Computed values

Task: estimate the r²SCAN+rVV10 result for Cl4I2Rb2Se (space group I4/m).
Answer: density 3.72 g/cm³, energy above competing phases 37 meV/atom and cohesive energy 2.57 eV/atom